DFT results

DFT (r2SCAN) gives CoSrBaN2 [C2/m, No. 12] a cell volume per atom of 19.7 Å³/atom.
DFT (r2SCAN) predicts that the (201) CoSc3Si2 surface [Pnma, No. 62] has a surface energy σ of 1.45 J m⁻².